Computed values

At the DFT (PBE) level, Ni4SeTe3 (P-6m2) shows a mass density of 8.104 g/cm³, a mean nearest-neighbor separation of 2.607 angstrom, a lattice parameter along the a axis of 3.960 angstrom, a length of lattice vector c of 10.51 angstrom and an average Ni-site bond length (first coordination sphere) of 2.628 angstrom.

At the PET-MAD-S 1.6 (machine-learned potential) level, SiGe (Imm2) (+1.6% uniaxial strain along [100], other dimensions held) shows a strain energy of 2.484 meV/atom and an axial stress under uniaxial loading (tensile positive) of 2.285 GPa.

According to DFT (PBEsol), B2 TiZn has a volume of 14.9 Å³/atom.

According to PBE+D3(BJ), vanadium(V) oxyfluoride (VOF3) (P2_1/c) ((010) plane strained biaxially by +1.5%, remaining dimensions unchanged) has a hole conductivity effective mass (directional harmonic mean) of 6.707 m_e, a strain energy of -0.137 meV/atom and a direction-averaged in-plane stress σip (positive for tension) of 0.594 GPa.

According to r2SCAN meta-GGA, Au2 La1 Mn1 (P4/mmm) (remark: doubtful: it includes the strain energy of another functional's geometry) has an enthalpy of formation of -0.55 eV/atom.

At the DFT (PBE) level, Co2 Ni1 Ru1 Si8 (P4/mmm) shows an enthalpy of formation of -0.39 eV/atom.

According to DFT (PBEsol), Ag2 Au1 Sn1 (Pmm2) ((010) plane strained biaxially by -1.6%) has a volume of 18.5 Å³/atom.

At the DFT (PBEsol) level, C1 Ge1 Pb6 (Pm) shows an enthalpy of formation of 0.44 eV/atom.